Formula, Symmetry, System, Functional, Result
monoclinic Sr2Hf3O8, C2/m, "P incorporated on the O sublattice (site 2 of 3), 1 in 16", DD-RSH-CAM, calculated gap between the highest occupied and lowest unoccupied levels 3.055 eV; total spin magnetic moment of the cell 1 μ_B; maximum site-projected spin moment 0.345 μ_B
trigonal AlB2P3, P3m1, "neutral Al vacancy (site 1 of 2), 36-atom cell", PBEsol, calculated gap between the highest occupied and lowest unoccupied levels 0.000 eV